A substitutional Mo impurity at the As site in As₂Se₃ (space group C2/m, #12) (on the 4i site with 6 Se neighbours at a mean 2.68 Å, with the pure elements as reservoirs) was studied in rev-vdW-DF2 with HSE06 band edges (remark: not checked against measurements), where its E_form (EF at midgap) equals -0.06 eV and its most stable charge state with the Fermi level at midgap equals 1 e.

An interstitial Mg atom in cristobalite-like GeSe₂ (space group I-42d, #122) (with the pure elements as reservoirs) was studied in r²SCAN+rVV10 with HSE06 band edges (remark: a lower state may be missing; not checked against measurements), where its E_form (EF at midgap) equals -1.10 eV and its most stable charge state with the Fermi level at midgap equals 2 e.

P on Si's site in 3C-SiC (space group F-43m) (with the pure elements as reservoirs) was studied in r²SCAN with HSE06 band edges (remark: not checked against measurements), where its E_form (EF at midgap) equals 0.31 eV and its most stable charge state with the Fermi level at midgap equals 1 e.

Within HSE06, a substitutional Bi impurity at the Y site in cubic O₃Y₂ (on the 8a site with 6 O neighbours at a mean 2.28 Å, with the pure elements as reservoirs) (remark: a hybrid suits this metal reservoir poorly; not checked against measurements) is found to have an E_form (EF at midgap) of 6.86 eV, a most stable charge state with the Fermi level at midgap of 0.00 e, a defect formation energy at the valence band maximum (q = +2) of 3.26 eV, a defect formation energy at the valence band maximum (q = 0) of 6.86 eV and a defect formation energy at the valence band maximum (q = -2) of 16.24 eV.

Within rev-vdW-DF2 with HSE06 band edges, Cr on Si's site in α-Si3N4 (space group P31c) (on the 6c site with 4 N neighbours at a mean 1.74 Å, with the pure elements as reservoirs) (remark: not checked against measurements) is found to have an E_form (EF at midgap) of 2.71 eV and a most stable charge state with the Fermi level at midgap of 0.00 e.

Within rev-vdW-DF2 with HSE06 band edges, a substitutional Ta impurity at the Si site in sinoite (N₂OSi₂) (with the pure elements as reservoirs) (remark: not converged with the cell's size; not checked against measurements) is found to have an E_form (EF at midgap) of 2.52 eV and a most stable charge state with the Fermi level at midgap of 1 e.

Within r²SCAN with HSE06 band edges, a substitutional Si impurity at the B site in c-BN (with the pure elements as reservoirs) (remark: not checked against measurements) is found to have an E_form (EF at midgap) of 2.84 eV and a most stable charge state with the Fermi level at midgap of 1 e.

A substitutional C impurity at the Hf site in ordered Hf₀.₅Zr₀.₅O₂ (space group Cmmm, #65) (in the growth that favours it most, with chemical potentials relative to the elements of -1.89 eV for C and -9.21 eV for Hf) was studied in r²SCAN with HSE06 band edges (remark: the host itself is unstable; the chemical potentials are unsure; not checked against measurements), where its E_form (EF at midgap) equals 2.59 eV.